MoRu<sub>3</sub> (P-6m2, hexagonal), Ru 3d photoelectron line, reference: ruthenium, in space group 194 | DFT-r2SCAN | binding energy relative to the Fermi level: 279.80 eV | XPS chemical shift: -0.20 eV | initial-state core-level shift: -0.21 eV | final-state contribution to the CLS: 0.01 eV